We ran LAK on r2SCAN geometries on an H atom (neighbours In at 1.95 Å (which has 4 O), In at 2.06 Å (5 O); nearest O at 2.77 and 2.89 Å) at an O vacancy holding two H (charge +2; as one H on metal and a hydroxyl; the missing O was bonded to 3 In and 1 Zn; nearest metals In at 2.1 Å, In at 2.3 Å, Zn at 2.3 Å, In at 2.6 Å and Ga at 3.3 Å) in amorphous oxide with a metal composition of In:Ga:Zn = 4:1:1 (remark: such values missed their lab check, which had only other elements; a learned potential made the glass; the sign means little, as η is near 1) and found that its electric quadrupole coupling constant C_Q of the ²H nucleus is 0.027 MHz and its electric field gradient asymmetry parameter is 0.91.
We ran LAK on r2SCAN geometries on an H atom (neighbours Ga at 1.57 Å (which has 4 O); nearest O at 2.42 and 2.69 Å; H at 2.04 Å) at an O vacancy holding two H (charge 0; as two H on metals; the missing O was bonded to 1 In and 2 Ga; nearest metals Ga at 2.0 Å, Ga at 2.2 Å, In at 2.3 Å, Ga at 2.8 Å and Ga at 3.5 Å) in amorphous In-Ga-O with In:Ga = 1:2 (remark: such values missed their lab check, which had only other elements; a learned potential made the glass) and found that its electric quadrupole coupling constant C_Q of the ²H nucleus is 0.075 MHz and its electric field gradient asymmetry parameter is 0.07.
When an H atom (neighbours In at 1.99 Å (which has 3 O), In at 2.09 Å (5 O), In at 2.31 Å (5 O); nearest O at 2.42 and 2.48 Å) at an O vacancy with one H 2.6 Å away (charge -1; as H on metal; the missing O was bonded to 3 In; the metals nearest to the vacant site are In at 1.6 Å, In at 2.2 Å, In at 2.5 Å, In at 2.8 Å and Ga at 3.0 Å) in amorphous In-Ga-O with In:Ga = 3:1 is calculated with LAK on r2SCAN geometries (remark: such values missed their lab check, which had only other elements; a learned potential made the glass; it may ionize in a larger cell; metals trap two of the electrons, and in HSE06 such forms are almost never as stable as charge +1), the electric quadrupole coupling constant C_Q of the ²H nucleus is -0.030 MHz and the electric field gradient asymmetry parameter is 0.70.
We ran r²SCAN on an H atom (of a hydroxyl; nearest O at 0.987 and 1.76 Å; its O has Zn at 2.00 Å (which has 4 O), Zn at 2.06 Å (4 O), Zn at 2.11 Å (4 O)) at interstitial H (charge +1; as a hydroxyl; nearest metals Zn at 2.4 Å, Zn at 2.4 Å, Zn at 2.7 Å, In at 2.8 Å and Ga at 2.9 Å) in amorphous InGaZnO4 of low density (5.24 g/cm³) (remark: such values missed their lab check, which had only other elements; a learned potential made the glass; includes a lasting rearrangement of the glass) and found that its electric quadrupole coupling constant C_Q of the ²H nucleus is 0.225 MHz and its electric field gradient asymmetry parameter is 0.08.